First-principles data

With PBEsol, we obtain for the Ni$_{8}$Ti (1 1 0) surface in I4/mmm (15.8 Å thin film) a work function of 4.9 eV. Calculations on a neutral zirconium-site vacancy in Sn$_{2}$ZrSe$_{6}$ in P$\bar{3}$m1 (periodic cell with 36 atoms) with RS-DDH yield a calculated widest gap near the Fermi level of 0.406 eV and a calculated gap between filled and empty levels of 0.063 eV. With r2SCAN, we obtain for SrPtCuAs2 in P4/nmm a density of states within about 0.4 eV of the Fermi level of 0.268 states/eV per atom. With r2SCAN, we obtain for YAgPd4Bi2 in P4/mmm a density of states within about 0.4 eV of the Fermi level of 0.466 states/eV per atom and an energy of mixing from YPd2Bi and AgPd2Bi in the P4/mmm structure of -1.587 meV/atom. Calculations on the AuPd$_{2}$Si$_{4}$ (11$\bar{2}$0) surface in R$\bar{3}$m (9.7 Å thin film) with PBEsol yield a work function of 4.6 eV. With r2SCAN, we obtain for the (110) surface of Co4PtAl5 in P4/mmm (7.9 Å film) a magnetic moment of 0.3 μB/atom. Calculations on a platinum substitutional on germanium in trigonal GST-147 (substituted fraction x = 1/4) with r2SCAN yield a calculated gap between filled and empty levels of 0.000 eV. With LDA, we obtain for a (001) film of CuAg$_{4}$ (thickness ≈ 11 Å, indexed as {103} in the underlying tetragonal cell, Au substituted for the outermost Ag) a density of states within about 0.2 eV of the Fermi level of 0.291 states/eV per atom. Calculations on the neutral arsenic self-interstitial in Ga$_{6}$InAsSb$_{6}$ in P1 (42-atom supercell, elemental reference states) with SOGGA (remark: doubtful: it includes the strain energy of another functional's geometry) yield a formation energy of 1.6 eV. With LDA, we obtain for a (111) film of Ti3Ga (about 9 Å thick, with Au for the outermost Ga) (remark: doubtful) a work function of 4.6 eV. With PET-MAD-S 1.6 (machine-learned potential), we obtain for the Sn$_{3}$Pd$_{2}$RuMg$_{3}$ (10$\bar{1}$0) surface in P$\bar{6}$2m (19.7 Å thin film) a surface energy of 1.2 J/m2. Calculations on a magnesium substitutional on titanium in CoIrTiSi in F$\bar{4}$3m (x_Mg = 25%) with HSE06 (remark: not the ground state) yield a calculated widest gap near the Fermi level of 0.260 eV, a calculated gap between filled and empty levels of 0.000 eV, a net spin moment of the cell of 6 μB and a largest spin moment on one atom of 1.641 μB.